Simulation summary

- L12 Fe3Ga (Pm-3m), Mn substituting for Fe, 1 in 24: PBEsol unit-cell edge length a 3.598 Å, mean distance between the dopant and its 12 nearest neighbours 2.552 Å, atomic volume change ΔΩ/Ω0 -0.067 %
- ScInS3 (#11): HSE06+D3 unit-cell edge length a 6.476 Å, b 3.848 Å, length of lattice vector c 10.04 Å, crystal density 3.439 g/cm³, mean nearest-neighbor separation 2.461 Å, angle between the a and c axes of the conventional cell 98.83 degrees
- Sr2Au2Bi (#127), In-on-Au substitution, substitution level 1/12: r²SCAN unit-cell edge length a 8.227 Å, length of lattice vector c 4.301 Å, ⟨dNN⟩ at the dopant site 2.720 Å, atomic volume change ΔΩ/Ω0 1.521 %
- SrHfO3 (strontium hafnium oxide) (#63), Na-on-Sr substitution (4-fold site), doped with 12.5% sodium: r²SCAN unit-cell edge length a 8.125 Å, b 8.197 Å, length of lattice vector c 8.186 Å, mean distance between the dopant and its 4 nearest neighbours 2.543 Å, atomic volume change ΔΩ/Ω0 -0.366 %